Calculated properties

compound & symmetry & case & functional & remark & result \\
\hline
SrHF & F-43m & biaxially strained by +0.75% in the (001) plane & PET-OMAD-S+D3(BJ) (machine-learned potential) & - & total energy per atom referenced to zero strain 0.542 meV per atom; half-trace of the in-plane stress tensor (compression negative) 0.738 GPa \\
24R-SiC & - & biaxially strained by +0.75% in the (0001) plane & MACE-MPA-0 (machine-learned potential) & - & total energy per atom referenced to zero strain 2.101 meV per atom; half-trace of the in-plane stress tensor (compression negative) 4.207 GPa \\
BaPbHf₂O₆ & P4/mmm & biaxially strained by -4.5% in the (001) plane & MACE-MPA-0 (machine-learned potential) & - & total energy per atom referenced to zero strain 75.53 meV per atom; half-trace of the in-plane stress tensor (compression negative) -20.13 GPa \\
Pb₂LaNbO₆ & Pmm2 & [001] axis strained by -3%, remaining dimensions unchanged & GGA-PBE & - & total energy per atom referenced to zero strain 2.442 meV per atom; uniaxial stress (tension positive) -1.453 GPa \\
ordered RuGe₀.₇₅Sn₀.₂₅ & R3 & biaxially strained by +0.8% in the (0001) plane & GGA-PBE & - & total energy per atom referenced to zero strain 1.933 meV per atom; half-trace of the in-plane stress tensor (compression negative) 2.495 GPa \\
Ti₄VCN₄ & R3m & -0.5% strain applied along the [0001] axis & GFN1-xTB (tight binding) & - & total energy per atom referenced to zero strain 0.101 meV per atom; uniaxial stress (tension positive) -1.444 GPa \\
Ba₃HfTi₂O₉ & Pmm2 & +1.6% strain applied along the [010] axis & r²SCAN & - & total energy per atom referenced to zero strain 2.494 meV per atom; uniaxial stress (tension positive) 3.874 GPa \\
Mn2SeTe & R-3m & +3.6% shear strain between [11-20] and [1-100] & PET-OMat-S (machine-learned potential) & - & total energy per atom referenced to zero strain 2.209 meV per atom; σ_shear 0.926 GPa \\
ordered Hf₀.₅Zr₀.₂₅Ti₀.₂₅O₂ & P-4m2 & biaxially strained by +2.4% in the (001) plane & PET-OMAD-S (machine-learned potential) & - & total energy per atom referenced to zero strain 12.93 meV per atom; half-trace of the in-plane stress tensor (compression negative) 6.472 GPa \\
GaAlO₃ & R32 & biaxially strained by -3.6% in the (11-20) plane & GGA-PBEsol & - & total energy per atom referenced to zero strain 35.72 meV per atom; half-trace of the in-plane stress tensor (compression negative) -17.90 GPa \\
ScAlGa₆O₁₂ & P1 & biaxially strained by +1.5% in the (001) plane & PET-MAD-S 1.6 (machine-learned potential) & - & total energy per atom referenced to zero strain 4.601 meV per atom; half-trace of the in-plane stress tensor (compression negative) 4.489 GPa \\
Mg₅ZnO₆ & C2/m & biaxially strained by -1.5% in the (010) plane & rigid-ion Morse (force field) & - & total energy per atom referenced to zero strain 4.692 meV per atom; half-trace of the in-plane stress tensor (compression negative) -5.436 GPa \\
ordered BaZr₀.₅Ti₀.₅O₃ & P4mm & biaxially strained by +1% in the (001) plane & rigid-ion Morse (force field) & doubtful & total energy per atom referenced to zero strain 2.782 meV per atom; half-trace of the in-plane stress tensor (compression negative) 3.164 GPa \\
Co₄Cu & Cm & -3% strain applied along the [100] axis & SevenNet-0 (machine-learned potential) & - & total energy per atom referenced to zero strain 5.476 meV per atom; uniaxial stress (tension positive) -5.354 GPa \\
BiCu3S3 & R-3 & +1.6% biaxial strain in the (0001) plane, other dimensions held & GGA-PBE & - & total energy per atom referenced to zero strain 4.204 meV per atom; half-trace of the in-plane stress tensor (compression negative) 2.100 GPa \\
HfTi7N8 & P2/m & -1% biaxial strain in the (100) plane & GFN1-xTB (tight binding) & - & total energy per atom referenced to zero strain 1.930 meV per atom; half-trace of the in-plane stress tensor (compression negative) -4.152 GPa \\